| Compound | Case | Method | Remark | Thermochemical threshold energy at 0 K [eV] |
|---|---|---|---|---|
| ion-pair production in the gas phase (e + SiOCl → SiO⁺ + Cl⁻ + e) | - | ωB97M-V//ωB97X-D3(BJ) | not checked against measurements | 9.67 |
| gas-phase dissociative ionization e⁻ + GaMe2(tBu) → GaMe2 + tBu⁺ + 2 e⁻ | - | r2SCAN-D4//ωB97X-D3(BJ) | not checked against measurements | 9.20 |
| the gas-phase dissociative electron attachment e⁻ + Zr(CF3)Cl3 → ZrCl3 + CF3⁻ | - | ωB97M-V//ωB97X-D3(BJ) | not checked against measurements | 0.99 |
| the gas-phase ion-pair formation e⁻ + SiMe3Cl → SiMe3⁺ + Cl⁻ + e⁻ | - | ωB97M-V//ωB97X-D3(BJ) | not checked against measurements | 7.62 |
| dissociative electron attachment to gas-phase BH2Br yielding BHBr⁻ + H | - | PBE0-D3(BJ)//ωB97X-D3(BJ) | not checked against measurements | 3.53 |
| gas-phase dissociative electron attachment e⁻ + SiMe2(tBu) → SiMe2 + tBu⁻ | - | ωB97M-V//ωB97X-D3(BJ) | not checked against measurements | 2.29 |
| gas-phase dissociative electron attachment e⁻ + Zr(NEtMe)4 → Zr(NEtMe)3⁻ + NEtMe | - | ωB97M-V//ωB97X-D3(BJ) | not checked against measurements | 3.74 |
| dissociative electron attachment to gas-phase GeCl(OH)2 yielding Ge(OH)2⁻ + Cl | - | PBE0-D3(BJ)//ωB97X-D3(BJ) | not checked against measurements | 1.83 |
| electron-induced fragmentation of gas-phase SbS into S⁺, a neutral antimony atom and 2 outgoing electrons | - | CCSD(T)//ωB97X-D3(BJ) | not checked against measurements | 13.72 |
| gas-phase dissociative electron attachment e⁻ + Ti(NEtMe)2 → Ti(NEtMe)⁻ + NEtMe | - | ωB97M-V//ωB97X-D3(BJ) | not checked against measurements | 2.73 |
| gas-phase dissociative ionization e⁻ + SnF(dmamp) → Sn(dmamp)⁺ + F + 2 e⁻ | dmamp: 1-dimethylamino-2-methyl-2-propoxo | PBE0-D3(BJ)//ωB97X-D3(BJ) | not checked against measurements | 10.66 |
| ion-pair production in the gas phase (e + AlFI → AlF⁺ + I⁻ + e) | - | B2GP-PLYP-D3(BJ)//ωB97X-D3(BJ) | not checked against measurements | 8.16 |
| gas-phase W(CO)2⁺ production via e⁻ + W(CO)3 → W(CO)2⁺ + CO + 2e⁻ | - | B2GP-PLYP-D3(BJ)//ωB97X-D3(BJ) | not checked against measurements; a ground state's spin is unsure | 10.51 |
| AlH3⁻ + PH3⁺ ion-pair channel of gas-phase AlH3(PH3) under electron impact | - | B2GP-PLYP-D3(BJ)//ωB97X-D3(BJ) | not checked against measurements | 10.00 |
| gas-phase ion-pair formation e⁻ + Al(OMe) → Al⁺ + OCH3⁻ + e⁻ | - | r2SCAN-D4//ωB97X-D3(BJ) | not checked against measurements | 9.58 |
| the gas-phase dissociative ionization e⁻ + Si(OtBu)2 → Si(OtBu)⁺ + OtBu + 2 e⁻ | - | PBE0-D3(BJ)//ωB97X-D3(BJ) | not checked against measurements | 10.55 |